| crystal | symmetry | functional | result |
|---|---|---|---|
| Mg2Sn3O8 | C2/m, no. 12 | r²SCAN shifted to the HSE06 gap | refractive index at 589 nm (perpendicular to the bc plane) 1.81; refractive index at 589 nm (along b) 1.86; refractive index at 589 nm (along c) 1.87 |
| NiRh6Pt | P4/mmm, no. 123 | r2SCAN | interband ε2 (0.5 eV) 193; interband ε2 (0.75 eV) 96; interband ε2 (1 eV) 63; interband ε2 (1.25 eV) 55; interband ε2 (1.5 eV) 45; interband ε2 (2 eV) 29 |
| Au3InTiTe4 | P-43m, no. 215 | r²SCAN with spin–orbit coupling | valence spin splitting 3 meV; conduction spin splitting 69 meV; conduction spin splitting coefficient α 0.31 eV Å |
| ZrTiCo2 | Fm-3m, no. 225 | r2SCAN | elastic constant (C11) 243 GPa; elastic constant (C12) 91.7 GPa; elastic constant (C44) 66.3 GPa |